DFT results

Compound	Symmetry	Case	Method	Remark	Ballistic Landauer conductance per width [G₀/nm]	Ballistic conductance per unit area [×10¹⁵ S/m²]	Area-normalized ballistic conductance relative to bulk	Fraction of bulk conductivity at the same constant scattering time
molybdenum phosphide	#187	unsupported (112̄0) film with a thickness of 1.78 nm, made, 11-layer slab at 300 K, current in the [0001] direction	RPBE on rescaled r2SCAN geometries	not checked against measurements; functionals differ widely on its moments	11.6	0.501	0.680	0.317